Computed values

CuFe2CoNi (P4mm, no. 99) / HSE06 / DOS within ~0.2 eV of EF: 0.431 states/eV per atom / spin polarisation in the vicinity of the Fermi level: -55.49 % / largest single-site spin moment (m_max): 3.159 μB
Cr3Pt4 (I4/mmm, no. 139), on the lattice of Cr3Rh4 / r2SCAN / computed band gap: 0.0 eV
Li2MnSiSe4 (I-4, no. 82) / PBEsol / mean atomic volume: 23 Å^3/atom
MgPd5Hg2 (I4/mmm) / PET-MAD-S 1.6 (machine-learned potential) / arithmetic mean of the Voigt and Reuss shear moduli: 26.38 GPa / Hill-averaged Young's modulus: 73.77 GPa / elastic constant C11: 170.6 GPa / elastic constant C12: 69.91 GPa / elastic constant C13: 123.3 GPa / elastic constant C33: 133.6 GPa
Sr8Ir4Fe3Co (R3m, no. 160), on the lattice of Sr8Ir4CoPt3 / rVV10 / DOS within ~0.4 eV of EF: 0.885 states/eV per atom / spin polarisation in the vicinity of the Fermi level: -33.79 % / largest single-site spin moment (m_max): 2.233 μB
C2H3As (Cmc21, no. 36) / vdW-DF2 / reciprocal of the direction-averaged inverse hole effective mass: 1.862 m_e
V4WC4O (R-3m, no. 166) / HSEsol / mean atomic volume: 9 Å^3/atom
Zr3NbAl2C2 (P-3m1, no. 164) / PBEsol / DOS within ~0.4 eV of EF: 0.425 states/eV per atom
Hf4MnCu (P4/mmm) / PBEsol / computed band gap: 0.0 eV
Ni6BBi2 (Fm-3m), +0.5% uniaxial strain along [110] / PBEsol / mean atomic volume: 13 Å^3/atom
ordered MnSe0.2Te0.8 (I-4m2, no. 119), spins alternating (110) planes / PBEsol / mean atomic volume: 28 Å^3/atom
RbHg2GaTe4 (I222), on the lattice of RbHg2InTe4 / HSE06 / computed band gap: 2.0 eV